Computed values

At the rev-vdW-DF2 level, triclinic BaNi₃Ga₂ (P1̄) shows a N(E) within ~0.4 eV of E_F of 0.693 states/eV per atom.

According to r2SCAN, MgCo4Ge6 (I-42m) has a N(E) within ~0.4 eV of E_F of 0.302 states/eV per atom.

According to r²SCAN+rVV10, a lead dopant on an iron site in orthorhombic FeSn₂ (Fmmm) (1 in 12) has a N(E) within ~0.4 eV of E_F of 0.493 states/eV per atom, a spin polarization ratio near the Fermi energy of -2.55 %, a net μ_spin per cell of 2.406 Bohr magnetons and a highest spin moment of any atom of 2.751 Bohr magnetons.

According to r2SCAN, a neutral C vacancy (site 1 of 3) in Ti3Nb2Al2C3 (R3m) (40-atom cell) has a N(E) within ~0.4 eV of E_F of 0.387 states/eV per atom.

According to r2SCAN, a neutral magnesium vacancy in trigonal MgLaPt (P31m) (27-atom cell) has a N(E) within ~0.4 eV of E_F of 0.696 states/eV per atom.

At the r2SCAN level, neutral aluminum on the gallium site (site 3 of 4) in tetragonal ordered CaGa₂.₅Al₁.₅ (P4̄m2) (30-atom cell) shows a N(E) within ~0.4 eV of E_F of 0.231 states/eV per atom.

According to BEEF-vdW, orthorhombic Sc₃PtC (Imma) has a N(E) within ~0.4 eV of E_F of 0.876 states/eV per atom.

At the r²SCAN+SOC level, a silicon dopant on a titanium site in MoSi2-type Ti₂Pd (1 in 18) shows a N(E) within ~0.4 eV of E_F of 0.726 states/eV per atom.

According to rSCAN, Mo substituting for Cr (9-fold site) in Cr5B2P (Fmmm) (1 in 20) has a N(E) within ~0.4 eV of E_F of 0.937 states/eV per atom.

At the r2SCAN level, a neutral H interstitial in UAsS (P4/nmm) (24-atom cell) shows a N(E) within ~0.4 eV of E_F of 0.788 states/eV per atom, a spin polarization ratio near the Fermi energy of 82.44 %, a net μ_spin per cell of 20.7 Bohr magnetons and a highest spin moment of any atom of 2.525 Bohr magnetons.

At the HSE06 level, a neutral Pb-on-U antisite in AuCu3-type UPb3 (Pm-3m) (32-atom cell) (remark: not the ground state) shows a N(E) within ~0.4 eV of E_F of 0.483 states/eV per atom, a spin polarization ratio near the Fermi energy of 2.91 %, a net μ_spin per cell of 20.14 Bohr magnetons and a highest spin moment of any atom of 2.811 Bohr magnetons.

At the LDA level, tetragonal K₂TiSnO₆ (P4mm) shows a N(E) within ~0.4 eV of E_F of 0.942 states/eV per atom, a spin polarization ratio near the Fermi energy of -0.37 % and a highest spin moment of any atom of 0.013 Bohr magnetons.

According to HSE06, a neutral germanium vacancy (next to 5 Ge, 1 Nb and 4 Ti) in orthorhombic Ti₃NbGe₈ (C222) (24-atom cell) has a N(E) within ~0.4 eV of E_F of 0.349 states/eV per atom.

At the GFN1-xTB (tight binding) level, a neutral sulfur vacancy (site 2 of 8) in trigonal WTiMo₂S₈ (P3m1) (36-atom cell) (remark: doubtful: it relaxed to a cell whose proportions differ from the given one's by over 8%) shows a N(E) within ~0.4 eV of E_F of 0.327 states/eV per atom.

According to r²SCAN+rVV10, tetragonal Ag₁₂CuIn₃ (P4/mmm) (remark: doubtful) has a N(E) within ~0.4 eV of E_F of 0.296 states/eV per atom.

At the PBEsol level, orthorhombic Au₈Cu₇Mo (Cmmm) (far pair) shows a N(E) within ~0.4 eV of E_F of 0.430 states/eV per atom.